DFT results

harmonic transition-state theory on rev-vdW-DF2 run on the reaction CH3C(CH2)OH* → CH3C(CH)OH* + H* on Al-terminated RuAl(100) (remark: this method missed its lab check on barriers) finished: decadic logarithm of the forward rate coefficient in s⁻¹ at 200 °C = -1.3, decadic logarithm of the forward rate coefficient in s⁻¹ at 300 °C = 1.4, decadic logarithm of the forward rate coefficient in s⁻¹ at 400 °C = 3.3, log10(k_rev/s⁻¹) at 300 °C, per site at unit coverages = 3.0, reactive sticking coefficient at 300 °C (log10) = -4.9
optB88-vdW//rev-vdW-DF2 run on the reaction MoCl4* → MoCl3* + Cl* on Si-terminated Mo3Si(110) (remark: this method puts whole depositions too far uphill) finished: reaction energy at infinite separation of the adsorbed species = -0.40 eV
DFT-r2SCAN run on Al (space group Fm-3m), in hydrostatic tension finished: interatomic distance of the Al-Al neighbours stretched most by the load at an average linear strain of 10% = 3.102 Å, interatomic distance of the Al-Al neighbours stretched most by the load at an average linear strain of 12% = 3.158 Å, interatomic distance of the Al-Al neighbours stretched most by the load at an average linear strain of 14% = 3.215 Å, interatomic distance of the Al-Al neighbours stretched most by the load at an average linear strain of 16% = 3.271 Å
scalar-relativistic MP2 run on single gas-phase pair of neutral Cr and Ni atoms, lowest electronic state found, unrestricted calculation (remark: unlike r2SCAN's) finished: net number of unpaired electrons at 1 Å = 4, net number of unpaired electrons at 1.2 Å = 2, net number of unpaired electrons at 1.4 Å = 2, net number of unpaired electrons at 2 Å = 6
r2SCAN+rVV10 run on clean Si0.5Ge0.5(100)-p(2×2) with buckled dimers, surface Ge atom (bonded to 3 Si, and to Al of the adsorbate; 0.3 Å below the adsorbate-free surface's top heavy atom) beside reacted AlEt3 (split into C4H10Al (on Ge) and C2H5 (on Si)), adsorption density 0.82 nm⁻² (remark: one random arrangement of the alloy; other products may be lower) finished: smallest bond length d(Ge–Si) = 2.42 Å, Ge-Si bond length (max) = 2.45 Å, r(Ge_surf–Al_ads) = 2.45 Å
DFT-r2SCAN run on m-phase ZrO2 (P21/c), Mo dopant at 6.25% of cation sites, compensating cation vacancies at 3.12% of cation sites, fully relaxed, single Zr29Mo2O64 SQS (remark: not checked against measurements) finished: smallest pseudocubic lattice constant = 5.144 Å, intermediate pseudocubic lattice parameter = 5.219 Å, long-axis lattice parameter of the pseudocubic cell = 5.301 Å
r2SCAN with semicore states run on amorphous mixed oxide of indium, gallium and zinc in the atomic proportions 2:3:1, O atom (bonded to 1 In and 2 Ga at 1.81 to 2.16 Å), pristine, quenched model 2 (remark: such values missed their lab check; a learned potential made the glass) finished: ¹⁷O quadrupolar coupling constant C_Q = 4.20 MHz
r2SCAN+rVV10 run on SiH3(NMe2) adsorbed on fluorinated monoclinic HfO2(001), with 7.6 bridging F per nm², molecular adsorption, coverage 0.95 nm⁻² (remark: one of several forms of this termination; the surface is metastable, as it has a lower form; at best metastable, as a reacted form is lower in r2SCAN+rVV10) finished: E_def(surface) = 0.34 eV, E_def(adsorbate) = 0.39 eV, interaction energy (E_int) of the distorted fragments, adsorbate and surface = -2.06 eV, change in nonlocal dispersion energy on adsorption = -0.45 eV
DFT-r2SCAN run on amorphous InGaZnO4 of low density (5.24 g/cm³), Zn atom (bonded to 4 O; 3.06 Å from the defect) at an O vacancy holding one H (charge -1; as H on metal; the missing O was bonded to 2 In and 2 Zn; nearest metals In at 1.7 Å, Zn at 1.8 Å, In at 2.1 Å, Zn at 2.3 Å and Ga at 3.4 Å) (remark: such values missed their lab check; a learned potential made the glass; it may ionize in a larger cell; metals trap two of the electrons, and in HSE06 such forms are almost never as stable as charge +1) finished: nuclear quadrupole coupling constant C_Q of ⁶⁷Zn = -10.8 MHz, η_Q = 0.65
B2GP-PLYP-D3(BJ)//ωB97X-D3(BJ) run on gas-phase EI fragmentation RuH2(CO)4 + e⁻ → [RuH2(CO)3]⁺ (rearrangement ion) + CO + 2e⁻ (remark: not checked against measurements) finished: thermochemical reaction threshold ΔE(0 K) = 9.65 eV
ωB97M-V//r2SCAN+rVV10 run on amorphous Al2O3 with 7.2 OH per nm², reaction Mo(cht)(CO)3 → Mo(cht)(CO)2* + CO (Mo(cht)(CO)3 = tricarbonyl(cycloheptatriene)molybdenum) at a full inhibitor layer of (dimethylamino)trimethylsilane (bound by SiMe3(NMe2) + H* → SiC3H9* + C2H7N; 2.7 per nm²), less one molecule per cell,, 1.11 nm² cell (remark: not checked against measurements; an unconfirmed saddle; one patch of a glass that a learned potential made; the slab has a lower form) finished: transition-state energy referenced to the reactants at infinite separation = 0.40 eV, ΔE‡ (from the adsorbed state) = 1.50 eV, TS energy on the inhibited surface relative to that on the uninhibited surface, each at its best site = 0.22 eV
transition-state theory on ωB97M(2)//PBE0-D3(BJ) run on gas-phase reaction Bi(OiPr)3 + NH3 → Bi(NH2)(OiPr)2 + iPrOH (remark: not checked against measurements; the barrier from the reactants' complex may be much higher) finished: log10 of the rate per molecule in s⁻¹ at a co-reactant partial pressure of 100 Pa and 200 °C = -2.9, log10 of the rate per molecule in s⁻¹ at a co-reactant partial pressure of 100 Pa and 300 °C = -1.9, log10 of the rate per molecule in s⁻¹ at a co-reactant partial pressure of 100 Pa and 400 °C = -1.2
HSE06 (relaxed in HSE06) run on molecular O2 interstitial defect in amorphous InZnO (In/Zn = 2/1), void-adjacent site where it sits as triplet O2 in charge state 0, neither O bonded to a metal, E_F at the CBM, relative to O2 gas (remark: a learned potential made the glass; not checked against measurements, and a related check on crystals missed; without dispersion; one site in one model; the glass itself moved as HSE06 relaxed it) finished: ΔE_f (charge 0) = 1.26 eV
ωB97M-V//ωB97X-D3(BJ) run on gas-phase ligand-exchange reaction Ir(CH2CHCH2)(CO)3 + Al(CH3)3 → Ir(CH3)(CO)3 + Al(CH2CHCH2)(CH3)2 (remark: not checked against measurements) finished: ΔH of reaction at 298 K = 47.2 kJ/mol, reaction Gibbs free energy (T = 100 °C, p = 1 bar) = 36.5 kJ/mol, reaction Gibbs free energy (T = 200 °C, p = 1 bar) = 33.2 kJ/mol, reaction Gibbs free energy (T = 300 °C, p = 1 bar) = 29.8 kJ/mol, reaction Gibbs free energy (T = 400 °C, p = 1 bar) = 26.4 kJ/mol
ωB97X-D3(BJ) run on gas-phase reaction Si(CH3)3(OCH3) + Si(OH)(OSiH3)3 → Si(OH)(CH3)3 + Si(OCH3)(OSiH3)3, second reactant: a molecular model of a lone silanol; surface modeled: silica finished: entropy of reaction at 298 K and 1 bar = -0.6 J/(mol K), zero-point energy difference (products minus reactants) = -0.2 kJ/mol
a mean-field microkinetic model on RPBE//rev-vdW-DF2 (worse than guessing on published processes) run on thermal ALD of TaSi2 on Si-terminated TaSi2(10-12) from Ta((CH3)3CN)(N(CH3)2)3, then SiH4, then H2, doses: 10 Pa for 2 s then 100 Pa for 10 s then 100 Pa for 10 s, with 5 s purges (remark: this model missed its lab check; growth from the precursor alone may be false; the model has no sink for the precursor's carbon, so any that stays limits growth; saturation is unsure, as dense layers rebuild the surface; no growth of TaSi2; that may be false, as this functional puts deposition too far uphill) finished: net Si atom uptake per ALD cycle at 400 °C = 0.00 atoms/nm², net Ta atom uptake per ALD cycle at 400 °C = 0.00 atoms/nm²
HSE06 (partly with r2SCAN force constants) + T-matrix and Boltzmann transport run on cubic diamond (C), interstitial sodium, q = +1, without phonon-carrier scattering (remark: the same calculation in r2SCAN missed its lab check on dopants that give free carriers; from a small supercell, whose images affect the defect strongly) finished: lattice contribution to the thermal conductivity at 300 K with 1 × 10¹⁷ defects per cm³ = 2590 W m-1 K-1, 300 K lattice thermal conductivity at a defect density of 1E18 cm-3 = 2410 W m-1 K-1, lattice thermal conductivity at 300 K for a defect concentration of 1 × 10¹⁹ cm⁻³ = 1600 W m-1 K-1, 300 K lattice thermal conductivity at a defect density of 1E20 cm-3 = 688 W m-1 K-1, phononic thermal conductivity at 300 K with 1 × 10²¹ defects per cubic centimetre = 268 W m-1 K-1
PBEsol + Boltzmann transport run on NiAs-type IrSn (space group P6_3/mmc) (remark: the same calculation in r2SCAN missed its lab check) finished: a-axis phonon-limited resistivity at 673 K = 17.9 μΩ-cm, phonon-limited electrical resistivity along c at 673 K = 39.3 μΩ-cm, direction-averaged phonon-limited resistivity at 673 K = 21.9 μΩ-cm
transition-state theory on ωB97M-V//r2SCAN+rVV10 run on fluorinated β-Ga2O3(010), with 11.6 F per nm², ligand transfer F* + HBr → Br* + HF, which hands Br to a top Ga atom (originally bonded to 3 F and 2 O), 1.37 nm² cell (remark: r2SCAN+rVV10 missed its lab check on barriers; the barrier may be largely the molecule's release from another site; the surface is metastable, as it has a lower form) finished: log10 of the surface reaction rate constant in s⁻¹ at 150 °C, from the adsorbed state = 10.8, log10 of the surface reaction rate constant in s⁻¹ at 250 °C, from the adsorbed state = 11.2, log10 of the surface reaction rate constant in s⁻¹ at 350 °C, from the adsorbed state = 11.5
PBE0-D3(BJ)//ωB97X-D3(BJ) run on gas-phase dissociative electron attachment e⁻ + Ti(NH2)2(NMe2)2 → Ti(NH2)2(NMe2)⁻ + NMe2 (remark: not checked against measurements; a ground state's spin is unsure) finished: thermochemical reaction threshold ΔE(0 K) = 3.27 eV
LAK on r2SCAN geometries run on amorphous In-Ga-O with In:Ga = 1:5, Ga atom (bonded to 4 O; 3.86 Å from the defect) at an O vacancy holding one H (charge -1; as H on metal; the missing O was bonded to 3 Ga; nearest metals Ga at 1.6 Å, In at 1.8 Å, Ga at 2.1 Å, Ga at 3.1 Å and Ga at 3.4 Å) (remark: such values missed their lab check; a learned potential made the glass; metals trap two of the electrons, and in HSE06 such forms are almost never as stable as charge +1) finished: gallium-71 quadrupolar coupling C_Q = 6.9 MHz
RPBE on r2SCAN+rVV10 geometries run on Cd (single atom) / pristine free-standing graphene (remark: not checked against measurements) finished: permeation barrier across the sheet, referenced to the landing site = 12.71 eV
r2SCAN+rVV10 run on adsorbate-free Co(0001), reaction EtSH → SEt* + H* (dissociative adsorption), 0.84 nm² supercell (remark: not checked against measurements) finished: binding energy before reaction (negative if bound) = -1.44 eV, reaction energy ΔE, separated reactants → product = -2.41 eV, energy of reaction from isolated reactants to product, at the best site identified = -2.49 eV
rev-vdW-DF2 on r2SCAN+rVV10 geometries run on hydrogenated amorphous silicon carbonitride (a-SiCN:H, 39 at.% H, Si36N22C28H54 cell), reaction Si-C + NH3 → Si-NH2 + H-C of one molecule with one Si-C bond, one representative site, d(Si–C) = 1.85 Å, attacked Si bound to 1 N + 3 C, leaving C to 1 H + 3 Si, ∠Si–C–X = 104°, 111°, 116° (remark: barely checked against measurements; the glass is a bond-switching model; probably about 0.2 eV too low, to judge by coupled cluster on molecules) finished: energy of the activated complex relative to the free gas and the bare glass = 3.22 eV, barrier height from the molecule's lowest-energy configuration adjacent to the bond = 3.60 eV